Calculated properties

With DD-PBE0 on HSE06 geometries, we obtain for a Pt dopant on a Ga site in zinc-blende gallium arsenide (F-43m, #216) (Q = -2, S = 1/2, point group ~Cs) a net spin magnetization summed over all As sites of 0.45 electrons, a net spin magnetization summed over all Ga sites of 0.17 electrons and a net spin magnetization summed over all Pt sites of 0.38 electrons.